First-principles data

- LaPt4In(1 1 0) slab (F-43m): DFT-r2SCAN surface energy per unit area 1.19 J m-2
- Hg(NO3)2(0 1 0) slab (Ccce), another cut: r2SCAN+D4 (remark: perhaps lowered by a distortion) surface energy per unit area 0.31 J m-2
- Mn2Ni3Ga(21-30) slab (P6_3/mmc): DFT-r2SCAN surface energy per unit area 2.02 J m-2
- Li3Zn4SbS8(1 1 2) slab (P-4): DFT-r2SCAN surface energy per unit area 0.51 J m-2
- Mg34SiTe36(2 0 1) slab (P-4m2): r2SCAN+rVV10 (remark: may be polar) surface energy per unit area 0.60 J m-2
- W4ReB2P(2 1 1) slab (I4/mcm): DFT-r2SCAN surface energy per unit area 2.39 J m-2
- NiIrP6 (Pn-3), (210) surface: DFT-r2SCAN surface energy per unit area 1.28 J m-2
- TiPd3Cu2(01-11) slab (P-3m1): DFT-r2SCAN surface energy per unit area 1.56 J m-2
- Cs8PdI6(3 1 0) slab (I4/mmm): r2SCAN+rVV10 (remark: may be polar) surface energy per unit area 0.24 J m-2
- PdSeS (P21), (100) surface: r2SCAN+rVV10 surface energy per unit area 0.24 J m-2
- MnHfO3(10-17) slab (R-3): r2SCAN+U surface energy per unit area 0.93 J m-2
- platinum ditelluride(0001) slab (P-3m1): r2SCAN+rVV10 surface energy per unit area 0.27 J m-2
- BaCaPd3PtTl2In2(1 0 1) slab (Pm): DFT-PBEsol surface energy per unit area 0.79 J m-2
- Lu6Sc5AlO18(0 0 1) slab (Cm): DFT-r2SCAN surface energy per unit area 1.36 J m-2
- Hf2TaTe2(0 0 1) slab (I4/mmm): r2SCAN+rVV10 surface energy per unit area 0.24 J m-2
- InAlO3(20-21) slab (P6_3mc): DFT-r2SCAN (remark: may be polar) surface energy per unit area 1.52 J m-2
- Li4TaN3(0 0 1) slab (Ibca): DFT-r2SCAN surface energy per unit area 1.24 J m-2
- La3GeC (Pm-3m), (110) surface: r2SCAN+rVV10 (remark: perhaps lowered by a distortion) surface energy per unit area 0.81 J m-2
- TiMnSi2(0 0 1) slab (Pbam): DFT-r2SCAN surface energy per unit area 1.97 J m-2
- ZnGa2SiAs4(2 1 1) slab (I-42m): r2SCAN+rVV10 surface energy per unit area 0.96 J m-2
- Zn2GaPN4(1 0 -1) slab (P2_1): DFT-r2SCAN surface energy per unit area 1.46 J m-2
- AgCd3InTeSe4 (Cm), (10-1) surface: r2SCAN+rVV10 (remark: may be polar) surface energy per unit area 0.51 J m-2
- TlAgZn14S16(0 1 0) slab (Cm): DFT-r2SCAN surface energy per unit area 0.56 J m-2
- KTlTa2Te2O12 (Imm2), (301) surface: DFT-r2SCAN (remark: may be polar) surface energy per unit area 1.06 J m-2
- BeBCN3(3 0 1) slab (C222_1): DFT-r2SCAN surface energy per unit area 2.42 J m-2
- ScRhTe(10-12) slab (P6_3mc): DFT-r2SCAN surface energy per unit area 0.80 J m-2
- Nb3IrAl2(11-20) slab (P6/mmm): DFT-r2SCAN surface energy per unit area 2.36 J m-2
- Lu6Pt7Cu(10-10) slab (R-3): DFT-r2SCAN surface energy per unit area 1.36 J m-2
- ordered LiSrSb0.75As0.25(1 1 1) slab (Pmn2_1): r2SCAN+rVV10 surface energy per unit area 0.83 J m-2
- PdTi7Ge16O48(1 1 0) slab (P2): DFT-r2SCAN surface energy per unit area 0.72 J m-2
- YZr15O12N13(0001) slab (R3): DFT-r2SCAN surface energy per unit area 1.41 J m-2
- ScNi4Si(11-21) slab (P6_3/mmc), no spin: DFT-r2SCAN surface energy per unit area 2.06 J m-2